Compound; Space group; Case; Functional; Lowest optical phonon at the zone centre (negative if imaginary) [cm⁻¹]
Be4CdTe5; I-4m2; +0.8% uniaxial strain along [001]; PET-OMat-S (machine-learned potential); 42.18
orthorhombic PbSiC; Imm2; -; PET-OMat-S (machine-learned potential); 57.20
tetragonal ZrNbAs; I4/mmm; ε_biax = +1.6% in the (001) plane, all other strains zero; PBEsol; 107.8
monoclinic HfS₃; P2₁/m; +1.8% shear, axes [100] and [010]; HSE06+D3; 70.04